Calculated properties

| crystal | space group | case | method | remark | result | experimental value |
|---|---|---|---|---|---|---|
| fcc iron | Fm$\bar{3}$m | - | PBE | not the ground state; doubtful | density of states within about 0.2 eV of the Fermi energy 1.569 states/eV per atom | - |
| VSSe | - | 2D sheet | PW91 | - | density of states within about 0.2 eV of the Fermi energy 0.562 states/eV per atom; spin polarisation of the electronic states near the Fermi level -4.65 %; highest spin magnetic moment among all atomic sites 0.542 Bohr magnetons | - |
| BaZrTe3 | P63/mmc | - | r2SCAN | - | density of states within about 0.2 eV of the Fermi energy 0.342 states/eV per atom | - |
| RuO2 | P42/mnm | -2.4% biaxial strain in the (001) plane | r2SCAN | - | density of states within about 0.2 eV of the Fermi energy 0.452 states/eV per atom | - |
| monoclinic barium bismuthate | C2/m | - | PBE+D4 | - | density of states within about 0.2 eV of the Fermi energy 0.044 states/eV per atom | - |
| CoPtSi$_{2}$ | Pmc2$_{1}$ | - | PBE | - | density of states within about 0.2 eV of the Fermi energy 0.240 states/eV per atom | - |
| Pt3PdGeSi3 | Pm | +3% biaxial strain in the (010) plane | revPBE | - | density of states within about 0.2 eV of the Fermi energy 0.280 states/eV per atom | - |
| ReCd$_{2}$C$_{2}$ | Imm2 | - | PBE | - | density of states within about 0.2 eV of the Fermi energy 0.386 states/eV per atom | - |
| Ti$_{4}$ZrN$_{5}$ | R$\bar{3}$m | - | LDA | - | density of states within about 0.2 eV of the Fermi energy 0.416 states/eV per atom | - |
| Ti2HfCN2 | P3m1 | -1% biaxial strain in the (0001) plane | WC | - | density of states within about 0.2 eV of the Fermi energy 0.367 states/eV per atom | - |
| silicon (Si) | Pm$\bar{3}$m | +2% (111) biaxial strain | r²SCAN+D3(BJ) | - | density of states within about 0.2 eV of the Fermi energy 0.416 states/eV per atom; average Fermi velocity 13.11 10⁵ m/s; strain-induced change in total energy 5.875 meV/atom; average in-plane stress (σ$_{xx}$ + σ$_{yy}$)/2 (tensile > 0) 2.981 GPa | - |
| WPtSe$_{2}$Te$_{2}$ | Pm | - | vdW-DF-cx | - | density of states within about 0.2 eV of the Fermi energy 0.459 states/eV per atom | - |
| SnGe | R$\bar{3}$m | - | r2SCAN | doubtful: the k-mesh, or the interpolation on it, may be too coarse | density of states within about 0.2 eV of the Fermi energy 0.016 states/eV per atom | - |
| Sn$_{2}$Cu$_{3}$Ag$_{3}$ | Pm | under uniaxial strain of +1% in the [001] direction | PBE | - | density of states within about 0.2 eV of the Fermi energy 0.259 states/eV per atom; strain-induced change in total energy 0.200 meV/atom; uniaxial stress (tension positive) 0.466 GPa | - |
| AlZr$_{2}$N MAX phase | - | -2% (0001) biaxial strain | PBEsol | - | density of states within about 0.2 eV of the Fermi energy 0.395 states/eV per atom | - |
| 2H-niobium diselenide | - | - | vdW-DF-C09 | - | density of states within about 0.2 eV of the Fermi energy 0.985 states/eV per atom; Hill-averaged shear modulus G$_{H}$ 21.95 GPa; E$_{Hill}$ 57.34 GPa; elastic constant C$_{11}$ 146.4 GPa; elastic constant C$_{12}$ 51.48 GPa; elastic constant C$_{13}$ 13.47 GPa | C11 106 GPa, C12 14 GPa, C13 31 GPa |
| PdTe2 | P-3m1 | - | LDA | - | density of states within about 0.2 eV of the Fermi energy 0.477 states/eV per atom; average Fermi velocity 6.861 10⁵ m/s | - |
| Ni$_{4}$GeSi | P$\bar{6}$m2 | under 2.5 GPa | PBEsol | - | density of states within about 0.2 eV of the Fermi energy 0.572 states/eV per atom | - |
| L12 Pt$_{3}$Ti | - | +0.5% (110) biaxial strain | WC | doubtful: the k-mesh, or the interpolation on it, may be too coarse | density of states within about 0.2 eV of the Fermi energy 0.363 states/eV per atom | - |
| In | I-43d | - | r²SCAN+D3(BJ) | doubtful: the k-mesh, or the interpolation on it, may be too coarse | density of states within about 0.2 eV of the Fermi energy 0.478 states/eV per atom | - |
| copper gallium oxide (CuGaO$_{2}$) | Cmc2$_{1}$ | under uniaxial strain of +1.6% in the [001] direction | LDA | doubtful | density of states within about 0.2 eV of the Fermi energy 0.184 states/eV per atom | - |
| L12 Cu$_{3}$Au | - | +1.6% (001) biaxial strain | rSCAN | - | density of states within about 0.2 eV of the Fermi energy 0.267 states/eV per atom | - |
| PbCu$_{2}$Ag | F$\bar{4}$3m | fixed AgCu$_{2}$Sn cell | PBE | - | density of states within about 0.2 eV of the Fermi energy 0.221 states/eV per atom; average Fermi velocity 11.13 10⁵ m/s | - |
| VSeTe | P$\bar{6}$m2 | -1.2% (0001) biaxial strain | rev-vdW-DF2 | - | density of states within about 0.2 eV of the Fermi energy 0.709 states/eV per atom; spin polarisation of the electronic states near the Fermi level -23.25 %; highest spin magnetic moment among all atomic sites 0.805 Bohr magnetons; strain-induced change in total energy 2.405 meV/atom; average in-plane stress (σ$_{xx}$ + σ$_{yy}$)/2 (tensile > 0) -1.264 GPa | - |